Within PBEsol, the rhombohedral Al4Cu2Ti(11-20) surface (space group R3m, rhombohedral) (film 4.2 angstroms in thickness) is found to have a γ_surf of 1.43 J/m^2. the monoclinic CuO3V(010) surface (space group Cm, monoclinic) (film 11.0 angstroms in thickness) was studied in HSE06 (remark: doubtful: it includes the strain energy of another functional's geometry), where its γ_surf equals 0.92 J/m^2. The (010) surface of SrMg5In2 (space group Immm) (8.7 Å film) was studied in PBEsol, where its γ_surf equals 0.68 J/m^2. the orthorhombic Au2Se4SiSr(100) surface (space group I222, orthorhombic) (film 9.8 angstroms in thickness) was studied in PBEsol+D3 (remark: doubtful: it includes the strain energy of another functional's geometry), where its γ_surf equals 0.82 J/m^2. the orthorhombic lutetium(III) telluride(001) surface (space group Fddd, orthorhombic) (film 18.9 angstroms in thickness) was studied in r2SCAN, where its γ_surf equals 0.41 J/m^2. Within vdW-DF3-opt1, the orthorhombic CoSn4(010) surface (space group Ccce, orthorhombic) (film 11.5 angstroms in thickness) (remark: doubtful: it includes the strain energy of another functional's geometry) is found to have a γ_surf of 0.66 J/m^2. Within r2SCAN, the cubic CuIrPdTi(110) surface (space group F-43m, cubic) (film 4.3 angstroms in thickness) is found to have a γ_surf of 1.98 J/m^2. the tetragonal In2SbTi5(100) surface (space group I4/mmm, tetragonal) (film 4.1 angstroms in thickness) was studied in PBEsol, where its γ_surf equals 1.52 J/m^2. Within LDA, the monoclinic AlAu3In(010) surface (space group P21/m, monoclinic) (film 4.3 angstroms in thickness) (remark: doubtful: it includes the strain energy of another functional's geometry) is found to have a γ_surf of 1.23 J/m^2. Within LAK, the monoclinic PbSSnTe(010) surface (space group P21/m, monoclinic) (film 8.6 angstroms in thickness) (remark: doubtful: it includes the strain energy of another functional's geometry) is found to have a γ_surf of 0.06 J/m^2. Within SG4, the rhombohedral ordered In0.2Al0.8As0.8Sb0.2(11-20) surface (space group R3m, rhombohedral) (film 6.2 angstroms in thickness) (remark: doubtful: it includes the strain energy of another functional's geometry) is found to have a γ_surf of 0.68 J/m^2. the rhombohedral NbP3Ta2(10-10) surface (space group R32, rhombohedral) (film 4.9 angstroms in thickness) was studied in HSE06 (remark: doubtful: it includes the strain energy of another functional's geometry), where its γ_surf equals 2.58 J/m^2. the rhombohedral Ca2Sr2Zn3(0001) surface (space group R-3m, rhombohedral) (film 8.8 angstroms in thickness) was studied in PET-OMat-S (machine-learned potential), where its γ_surf equals 0.14 J/m^2. the orthorhombic CuLa2Pd(010) surface (space group Amm2, orthorhombic) (film 5.9 angstroms in thickness) was studied in PET-OMat-S (machine-learned potential), where its γ_surf equals 0.89 J/m^2. Within r2SCAN, the monoclinic C3Ti2Zr2(001) surface (space group C2/m, monoclinic) (film 15.8 angstroms in thickness) is found to have a γ_surf of 2.15 J/m^2. the monoclinic sodium nickel oxide(010) surface (space group P21/c, monoclinic) (film 9.0 angstroms in thickness) was studied in r2SCAN+rVV10 (remark: doubtful: it includes the strain energy of another functional's geometry), where its γ_surf equals 1.40 J/m^2. the orthorhombic Ge2NbO6Y(010) surface (space group Amm2, orthorhombic) (film 12.4 angstroms in thickness) was studied in HSE06, where its γ_surf equals 0.53 J/m^2. The (001) surface of layered perovskite Sr2RuO4 (space group I4/mmm) (6.3 Å film) was studied in LDA, where its γ_surf equals 0.90 J/m^2. the tetragonal CoMn8(110) surface (space group I4/mmm, tetragonal) (film 10.4 angstroms in thickness) was studied in SevenNet-0 (machine-learned potential), where its γ_surf equals 2.21 J/m^2. The (110) surface of Pt3Ag5 (space group P4/mmm) (9.9 Å film) was studied in rMS-RPBEl (remark: doubtful: it includes the strain energy of another functional's geometry), where its γ_surf equals 1.24 J/m^2. The (010) surface of Ba2ThAg2Se5 (space group C2/m) (8.7 Å film) was studied in HSE06, where its γ_surf equals 0.56 J/m^2. the rhombohedral AuIn2SbSn2(11-20) surface (space group R-3m, rhombohedral) (film 10.7 angstroms in thickness) was studied in r2SCAN, where its γ_surf equals 0.29 J/m^2. the monoclinic CdO6Sr2Te(010) surface (space group C2/m, monoclinic) (film 8.6 angstroms in thickness) was studied in HSE06, where its γ_surf equals 1.06 J/m^2. Within vdW-DF3-opt1, the (010) surface of HfPd6Zn5 (space group Cmmm) (18.1 Å film) (remark: doubtful: it includes the strain energy of another functional's geometry) is found to have a γ_surf of 1.66 J/m^2.